Task: estimate the HSE06 hybrid DFT result for Sc3Hf2TaPt6 (Cmmm, #65).
Answer: ΔE_f -1.1 eV atom⁻¹